Computed values

V lattice-matched in-plane to an Al(110) substrate / DFT (PBEsol) (remark: the same calculation in r2SCAN+rVV10 missed its lab check on wetting; the program warned about an electronic state) / binding energy per atom of the first monolayer against free atoms (positive if bound): 4.90 eV